crystal & system & method & remark & log10 of the net rate per site in s⁻¹, ignoring competing reactions (150 °C) & log10 of the net rate per site in s⁻¹, ignoring competing reactions (250 °C) & log10 of the net rate per site in s⁻¹, ignoring competing reactions (350 °C) \\
\hline
amorphous SiO$_2$ with 4.1×10¹⁴ OH/cm² & reaction O-[C4H12NSi]* + Ru(EtCp)(NC4H4) → O-Ru(NC4H4)* + [C4H12NSi]EtCp (Ru(EtCp)(NC4H4) = (ethylcyclopentadienyl)(pyrrolyl)ruthenium) at a full inhibitor layer of bis(dimethylamino)dimethylsilane (bound by SiMe2(NMe2)2 + H* → SiC4H12N* + C2H7N; 2.1 per nm²), less one molecule per cell,, cell footprint 1.45 nm², gas pressure set to 10 Pa & transition-state theory on ωB97M-V//r2SCAN+rVV10 & not checked against measurements; from a constrained structure, not a true saddle; one patch of a glass that a learned potential made; the final products' energy is unknown; the reference layer relaxed to a lower form; the slab has a lower form; with estimated vibrations & -50.1 & -40.9 & -34.7 \\